Computed values

ordered FeAs1.5P0.5 [Pm, #6] / r²SCAN / elastic constant (C46): -2.4 GPa
MoCrCo [Imma, #74] / r²SCAN / interband ε2 (3 eV): 29 / interband ε2 (5 eV): 11
ZnPaCl6 [C2/m] / r²SCAN+rVV10 / electron mass within layers: 2.8 m_e / electron density of states mass: 3.7 m_e / effective density of conduction states at 300 K: 1.8e+20 per cm³ / distance to the next conduction band of its spin: 0.07 eV / distance to the conduction bottom of the other spin: 0.50 eV / hole density of states mass: 22 m_e
C4H5N5O2 [P21/c, #14] / r²SCAN+rVV10 / hole mass (at 3° from the normal to the bc plane): 11 m_e / hole mass (along b): 39 m_e
CrMnNi2 [I4/mmm, #139] / r²SCAN / formation energy: -0.15 eV per atom
Ti2NiP5 [Pnma] / r²SCAN (remark: metallic, and in good metals electrons carry most of the heat) / bulk over shear modulus: 1.42 / longitudinal sound speed: 7.90 km/s / transverse sound speed: 4.77 km/s / mean sound speed: 5.27 km/s / Debye temperature: 646 K / minimum lattice thermal conductivity: 1.6 W/(m K)
LaCeBe26 [F432, #209] / r²SCAN / formation energy: -0.15 eV per atom
Hf4ZrCo5 [P4/mmm] / r²SCAN / log moment slope with log volume: 1.67 / hydrostatic bulk modulus: 146 GPa